Calculated properties

When a hafnium substitutional on indium in IGZO (ZnInGaO₄) (space group R3m) (at the chemical-potential limit giving the lowest formation energy, Δμ(Hf) = -5.26 eV, Δμ(In) = -0.02 eV (elemental references)) is calculated with r²SCAN with HSE06 band edges + a hydrogenic model with r²SCAN's band mass (remark: not checked against measurements), the formation energy with Fermi level at valence band top (charge 0) is 0.67 eV.